Computed values

| Compound | Symmetry | Theory | Remark | K/μ | vl [km/s] | Transverse sound velocity [km/s] | Average sound speed v_avg [km/s] | Debye temperature TD [K] | κ_min [W m-1 K-1] |
|---|---|---|---|---|---|---|---|---|---|
| AgCuAl₂Te₄ | I4̄2m | r2SCAN+rVV10 | - | 2.63 | 3.94 | 1.98 | 2.22 | 216 | 0.47 |
| C₆H₂₂N₄O₁₆P₄Zn₄ | P1̄ | r2SCAN+rVV10 | - | 2.16 | 5.25 | 2.81 | 3.14 | 457 | 1.4 |
| MgPd₂Al₉ | I4₁/amd | r2SCAN | metallic, and in good metals electrons carry most of the heat | 2.83 | 6.00 | 2.94 | 3.31 | 384 | 1.0 |
| GeSb₄S₇ | P2₁/m | r2SCAN+rVV10 | - | 1.69 | 3.36 | 1.93 | 2.14 | 220 | 0.48 |